Simulation summary

| crystal | symmetry | case | method | result | measured |
|---|---|---|---|---|---|
| TlPbI₂Br | P4/mmm | - | DFT (PBEsol) | density 5.529 g/cm³; mean distance to the nearest neighbour 3.249 Å; lattice constant a 6.228 Å; lattice constant c 5.771 Å; shortest distance from Pb to another atom 2.885 Å | - |
| TlAlPAs | P3m1 | - | DFT (PBEsol) | density 5.650 g/cm³; mean distance to the nearest neighbour 2.491 Å; lattice constant a 4.099 Å; lattice constant c 6.811 Å; mean distance from the Tl site to its 4 nearest neighbours 2.606 Å | - |
| KCNTe | Pbcm | - | r2SCAN meta-GGA | density 3.094 g/cm³; mean distance to the nearest neighbour 1.832 Å; lattice constant a 7.325 Å; lattice constant b 7.044 Å; lattice constant c 8.019 Å; mean distance from the Te site to its first shell of neighbours 2.017 Å | - |
| B2 CuPd | Pm3̄m | +2% (001) biaxial strain | DFT (PBEsol) | density 10.77 g/cm³; mean distance to the nearest neighbour 2.574 Å; shortest distance from Pd to its first shell of neighbours 2.574 Å; longest distance from Pd to its first shell of neighbours 2.574 Å; strain normal to the (001) plane -3.130 % | - |
| LaPt5 | P6/mmm | - | DFT (PBEsol) | density 16.93 g/cm³; mean distance to the nearest neighbour 2.750 Å; lattice constant a 5.375 Å; lattice constant c 4.369 Å; mean distance from the Pt site to its first shell of neighbours 2.682 Å | a = 5.386, c = 4.378 Å (Cu5Ca type) |
| intermetallic LiPdGa₆ | P4/mmm | - | DFT (PBE) | density 5.814 g/cm³; mean distance to the nearest neighbour 2.631 Å; lattice constant a 4.092 Å; lattice constant c 9.068 Å; mean distance from the Li site to its 16 nearest neighbours 3.365 Å | - |
| ZrTaTi₂Si₄ (zirconium tantalum titanium silicide) | Fmmm | - | DFT (PBEsol) | density 6.508 g/cm³; mean distance to the nearest neighbour 2.632 Å | - |
| Nb₂Ti₂CN | Pm | - | DFT (PBE) | density 6.388 g/cm³; mean distance to the nearest neighbour 2.121 Å; lattice constant a 4.967 Å; lattice constant b 3.095 Å; lattice constant c 5.200 Å; β of the conventional cell 90.26 ° | - |
| MgCdSSe | Pmm2 | - | DFT (PBE) | density 3.900 g/cm³; mean distance to the nearest neighbour 2.535 Å; lattice constant a 4.212 Å; lattice constant b 4.230 Å; lattice constant c 5.920 Å; mean distance from the Cd site to its 4 nearest neighbours 2.623 Å | - |
| luzonite-type AlGa₃As₄ | - | - | DFT (PBE) | density 4.658 g/cm³; mean distance to the nearest neighbour 2.488 Å; lattice constant a 5.759 Å; mean distance from the Al site to its 4 nearest neighbours 2.483 Å | - |
| BaLiTeF | P4/nmm | - | DFT (PBEsol) | density 5.072 g/cm³; mean distance to the nearest neighbour 2.705 Å; lattice constant a 4.458 Å; lattice constant c 9.582 Å; mean distance from the Li site to its 4 nearest neighbours 2.772 Å | - |
| Pb₂SnNbO₆ (lead tin niobium oxide) | P4/mmm | - | DFT-LDA | density 9.217 g/cm³; mean distance to the nearest neighbour 2.158 Å; lattice constant a 4.025 Å; lattice constant c 8.029 Å; mean distance from the Nb site to its 6 nearest neighbours 1.994 Å | - |